| formula | space group | method | avg. distance from Sb to its 3 NNs [Å] |
|---|---|---|---|
| ScSbS3 | P21/m, No. 11 | r2SCAN+D3(BJ) | 2.539 |
| ordered SrPtSb1.5As0.5 | Amm2, No. 38 | r²SCAN | 2.707 |